- AgSe₂Tl (R3̄m), (112̄0) biaxial strain, ε_∥ = +2.4%, ε_⊥ = 0: PBEsol lowest zone-center optical phonon frequency (negative if imaginary) 45.59 cm⁻¹
- Ba2Rh2Zn (R-3m): PBEsol (remark: doubtful: the cell's symmetry or starting geometry may have kept it from a lower structure) lowest zone-center optical phonon frequency (negative if imaginary) 27.27 cm⁻¹